Relaxed structures from a DFT study of SiHI2 adsorbed on Ru/Si-terminated CsCl-type RuSi(110) precovered with 2.1 tmm per nm²

They can include metastable forms and reference structures, such as a clean host or a free molecule. Learned potentials proposed many of the starting structures, and made any amorphous part.

A slab (C8H13I2Ru32Si33), relaxed in rev-vdW-DF2 with the first 32 atoms held:
88
Lattice="10.1525 0 0 -3.3842 9.5719 0 0 0 22.5" pbc="T T F"
Ru 0.846 1.196 6
Si 3.384 1.196 6
Ru 5.922 1.196 6
Si 8.46 1.196 6
Si 0 3.59 6
Ru 2.538 3.59 6
Si 5.076 3.59 6
Ru 7.614 3.59 6
Ru -0.846 5.982 6
Si 1.692 5.982 6
Ru 4.23 5.982 6
Si 6.768 5.982 6
Si -1.692 8.375 6
Ru 0.846 8.375 6
Si 3.384 8.375 6
Ru 5.922 8.375 6
Si 0 0 8.072
Ru 2.538 0 8.072
Si 5.076 0 8.072
Ru 7.614 0 8.072
Ru -0.846 2.393 8.072
Si 1.692 2.393 8.072
Ru 4.23 2.393 8.072
Si 6.768 2.393 8.072
Si -1.692 4.786 8.072
Ru 0.846 4.786 8.072
Si 3.384 4.786 8.072
Ru 5.922 4.786 8.072
Ru -2.538 7.179 8.072
Si 0 7.179 8.072
Ru 2.538 7.179 8.072
Si 5.076 7.179 8.072
Ru 0.833 1.201 10.131
Ru 5.889 1.232 10.085
Si 8.444 1.175 10.134
Ru 2.525 3.593 10.128
Ru 7.63 3.578 10.136
Ru -0.833 5.97 10.131
Ru 4.257 5.954 10.09
Ru 0.806 8.384 10.078
Si 3.378 8.386 10.141
Ru 5.96 8.351 10.105
Si 3.399 1.187 10.224
Si 0.01 3.601 10.204
Si 5.075 3.587 10.207
Si 1.702 5.999 10.16
Si 6.765 5.987 10.222
Si -1.691 8.373 10.21
Ru 7.615 0.035 12.066
Ru 2.541 7.192 12.069
Si 0.022 -0.001 12.22
Ru 2.548 0.01 12.213
Si 1.67 2.38 12.159
Ru 4.199 2.398 12.226
Si 6.743 2.402 12.217
Ru 0.862 4.806 12.237
Si 3.41 4.794 12.173
Ru 5.928 4.787 12.215
Si 8.453 4.77 12.151
Ru -2.521 7.151 12.226
Si 0.007 7.217 12.195
Ru -0.835 2.392 12.273
Si 5.024 7.257 12.423
Si 1.779 9.529 12.539
C 4.919 7.343 14.408
C 2.705 0.144 14.452
C 3.984 0.784 14.54
C 4.133 2.206 14.473
C 5.85 5.035 14.45
C 6.087 6.447 14.496
C 7.402 7.018 14.464
C 1.81 9.513 14.518
Si -0.927 2.754 14.565
H 1.858 0.748 14.79
H 3.263 2.788 14.8
H 6.656 4.412 14.846
H 4.859 4.731 14.795
H -1.945 6.364 14.819
H 3.99 6.91 14.799
H 5.093 8.358 14.785
H -0.702 8.694 14.837
H 6.093 0.421 14.922
H 5.083 2.584 14.858
H -2.691 8.037 14.852
H 1.664 8.503 14.922
I 0.875 4.697 15.017
H 8.162 3.517 15.289
I 9.606 1.068 16.411

A slab (C8H13I2Ru32Si33), relaxed in rev-vdW-DF2 with the first 32 atoms held:
88
Lattice="10.1525 0 0 -3.3842 9.5719 0 0 0 22.5" pbc="T T F"
Ru 0.846 1.196 6
Si 3.384 1.196 6
Ru 5.922 1.196 6
Si 8.46 1.196 6
Si 0 3.59 6
Ru 2.538 3.59 6
Si 5.076 3.59 6
Ru 7.614 3.59 6
Ru -0.846 5.982 6
Si 1.692 5.982 6
Ru 4.23 5.982 6
Si 6.768 5.982 6
Si -1.692 8.375 6
Ru 0.846 8.375 6
Si 3.384 8.375 6
Ru 5.922 8.375 6
Si 0 0 8.072
Ru 2.538 0 8.072
Si 5.076 0 8.072
Ru 7.614 0 8.072
Ru -0.846 2.393 8.072
Si 1.692 2.393 8.072
Ru 4.23 2.393 8.072
Si 6.768 2.393 8.072
Si -1.692 4.786 8.072
Ru 0.846 4.786 8.072
Si 3.384 4.786 8.072
Ru 5.922 4.786 8.072
Ru -2.538 7.179 8.072
Si 0 7.179 8.072
Ru 2.538 7.179 8.072
Si 5.076 7.179 8.072
Ru 0.821 1.222 10.105
Ru 5.905 1.204 10.102
Ru 2.529 3.578 10.105
Ru 7.615 3.579 10.112
Ru -0.857 5.985 10.116
Ru 4.246 5.987 10.073
Ru 0.886 8.352 10.089
Ru 5.938 8.409 10.097
Si 3.359 1.197 10.159
Si 8.479 1.201 10.199
Si 0.001 3.579 10.173
Si 5.03 3.619 10.237
Si 1.766 5.991 10.207
Si 6.729 6.011 10.238
Si 3.435 8.343 10.248
Si -1.717 8.369 10.167
Si 5.025 0.018 12.126
Si 6.814 2.348 12.12
Si 8.412 4.769 12.128
Si 0.031 7.23 12.135
Ru -0.865 9.546 12.083
Ru 7.588 0.062 12.219
Ru -0.784 2.402 12.217
Si 1.742 2.445 12.176
Ru 0.822 4.837 12.196
Ru 7.59 7.172 12.22
Si 6.722 9.519 12.202
Ru 4.219 2.345 12.252
Ru 5.921 4.668 12.251
Ru 2.573 7.229 12.255
Si 3.251 4.872 12.861
Si 5.134 6.944 12.855
C 5.875 4.01 14.384
Si 0.239 5.102 14.416
C 7.497 0.099 14.463
C 4.336 1.987 14.518
C 4.563 3.374 14.508
C 2.494 7.729 14.474
H 6.704 3.33 14.617
C 3.811 8.291 14.583
H 5.163 1.314 14.727
C 3.402 4.292 14.69
C 4.966 7.378 14.727
H 1.667 8.421 14.671
H 8.492 0.364 14.82
H 6.734 0.816 14.762
H 3.362 1.625 14.857
H 2.508 3.724 14.982
H 5.975 4.926 14.98
H 2.373 6.783 15.006
I -1.663 6.871 14.954
I -0.678 2.801 15.132
H 5.849 7.9 15.11
H 4.749 6.51 15.358
H 3.601 5.05 15.458
H 0.997 5.424 15.669
